monoclinic Zr₂Pt₃Se₁₀ (space group C2/m), atomically thin sheet, 1L nanosheet; DFT-LDA (remark: doubtful); me* 0.39 m₀
monoclinic CsHgBrI₂ (space group P2₁/m); DFT (PBEsol); me* 0.58 m₀